Computed values

Q: What does HSE06 + one-dimensional multiphonon theory give for a Si interstitial in Si (net spin moment: 0 μB for charge 0, 1 μB for charge -1) (remark: such values missed their lab check badly, and real capture can be far faster)?
A: The σn(T = 300 K) for direct multiphonon capture of an electron at a defect of charge 0 is 1e-14 cm², the σn(T = 150 K) for direct multiphonon capture of an electron at a defect of charge 0 is 1.8e-14 cm², the σn(T = 450 K) for direct multiphonon capture of an electron at a defect of charge 0 is 7.1e-15 cm², the electron capture coefficient Cn at 300 K by direct multiphonon capture, initial charge state 0 is 2.1e-07 cm³/s and the local Arrhenius activation energy of the electron-capture cross-section σn at about 300 K, trap charge 0 before capture is -0.02 eV.

Q: What does B2GP-PLYP-D3(BJ)//ωB97X-D3(BJ) give for the gas-phase dissociative ionization e⁻ + Te(OH)(OtBu) → Te(OtBu)⁺ + OH + 2 e⁻ (remark: not checked against measurements)?
A: The thermodynamic threshold energy at 0 K is 10.66 eV.

Task: estimate the r2SCAN ΔSCF on r2SCAN+rVV10 geometries result for an N atom (bonded to 2 C and Hf, and to Mo of the surface) of intact adsorbed HfCp(NMe2)3 on pristine molybdenum (110) substrate (adsorbed at an areal density of 0.89/nm²) (remark: its lab check passed, but had no case like this; partly dissociated, with a bond stretched by over 18%).
Answer: N 1s core-level binding energy relative to EF (calibrated against one experimental peak) 398.49 eV

Q: What does ωB97X-D3(BJ) give for the gas-phase ligand exchange WO2Cl2 + Al(N(CH3)2)3 → WO2(N(CH3)2)Cl + Al(N(CH3)2)2Cl?
A: The newly formed W–N bond distance in product 1 is 1.91 Å, the Mayer's bond order for the new tungsten-nitrogen bond in the first-listed product is 1.19, the q_Hirshfeld(W) in product 1 is 0.77 e, the Al-Cl distance (new bond, second product) is 2.10 Å, the MBO(Al–Cl) for the new bond in the second product is 1.13 and the Hirshfeld charge on Al in the second product is 0.57 e.